Pb(111) contact to ML HfS2 | r2SCAN+rVV10 with HSE06 band edges (remark: this method failed a lab check: a barrier's change between two contacts, against spectra) | n-type Schottky barrier height: 0.250 eV | p-type Schottky barrier height: 1.80 eV
monoclinic Al2Si3C4O (P2_1), partner: Ag(111) | r2SCAN+rVV10 | r2SCAN+rVV10 work of adhesion W_ad with Ag(111): 1.27 J m-2 | W_ad/W_coh with Ag(111) (r²SCAN+rVV10): 0.54 | interface energy with Ag(111) (r2SCAN+rVV10): 2.00 J m-2
Au(111) grown on CaNb2O4(010) | r2SCAN+rVV10 (remark: this method failed a lab check: work of separation) | work of separation: 1.34 J m-2
InAs/AlAs0.0625Sb0.9375, strained to AlAs0.25Sb0.75 (001) | HSE06 + spin-orbit coupling | conduction band offset of AlAs0.0625Sb0.9375 with respect to InAs: 1.30 eV | valence band offset of InAs with respect to AlAs0.0625Sb0.9375: -0.215 eV | calculated bandgap of InAs: 0.307 eV | calculated bandgap of AlAs0.0625Sb0.9375: 1.39 eV
PtO2 on CdI2 | HSE06 with r2SCAN's spin-orbit shift | calculated bandgap of CdI2: 3.12 eV | calculated bandgap of PtO2: 3.43 eV
film of KH(100) on AlInN2(100) [wurtzite (11-20)] | r2SCAN+rVV10 with HSE06 band edges | valence band offset of KH with respect to AlInN2: -2.67 eV | conduction band offset of KH with respect to AlInN2: -0.683 eV
rhombohedral Ga2O3(01-12) grown on AlP(110) | r2SCAN+rVV10 | work of separation: 1.44 J m-2 | shortest interfacial contact distance: 1.70 Å | interface dipole potential step ΔV: -1.01 eV
MoTa on a-HfO2 | r2SCAN with HSE06 band edges (remark: a learned potential made the glass; doubtful) | p-type Schottky barrier height: 4.09 eV